Computed values

crystal	system	functional	r(Ge-O) at the TS, bond formed [Å]	r(F-H) at the TS, bond formed [Å]	O-H separation at the saddle point (bond broken in the reaction) [Å]	Ge-F separation at the saddle point (bond broken in the reaction) [Å]	lower limit of the imaginary vibrational frequency at the transition state [cm⁻¹]
Ge(111) with one F on each top Ge atom	etch step (*Ge)3GeF + MeOH(g) → (*Ge)3Ge(OCH3) + HF(g) (MeOH replacing F), simulation cell with a 1.25 nm² cross-section parallel to the surface	r²SCAN+rVV10	1.96	1.56	1.00	2.25	104